Calculations on a Zn atom (neighbours O at 1.99, 2.00 and 2.03 Å; H at 1.73 Å; nearest metal Zn at 2.73 Å; 1.73 Å from the defect) at an O vacancy holding one H (charge +1; as H on metal; the missing O was bonded to 1 In, 1 Ga and 1 Zn; nearest metals In at 2.1 Å, Zn at 2.4 Å, Ga at 3.3 Å, In at 3.5 Å and Zn at 3.7 Å) in low-density a-InGaZnO4 model with ρ = 5.24 g·cm⁻³ with r²SCAN (remark: not checked against measurements; a learned potential made the glass; includes a lasting rearrangement of the glass; without the cell's charged background, about 0.2 eV higher per unit of positive charge; with the core hole its sign may differ) yield an initial-state zinc 1s core-electron binding energy minus its mean value in the film without defects of 0.56 eV and a Zn 1s binding energy shift without final-state effects, relative to the same atom in the absence of the defect of 0.30 eV.